MnCoPd3Ni3 (space group P-4m2) was studied in DFT-PBEsol, where its a-axis lattice constant equals 3.665 Å, its lattice parameter c equals 7.399 Å, its density equals 10.18 g/cm^3, its avg. NN distance r_NN equals 2.534 Å, its distance from cobalt to the closest atom in its first coordination shell equals 2.506 Å and its maximum first-shell bond length around cobalt equals 2.592 Å.